## benzene adsorbed on dried amorphous SiO2, with strained, exposed Si and 1.4 free OH per nm², coverage 0.69 per nm², intact
r2SCAN+rVV10 results
remark: one small patch, and a learned potential made the glass; the surface is metastable, as it has a lower form
min. nonbonded d(C···H), C in adsorbate, H in surface: 2.24 Å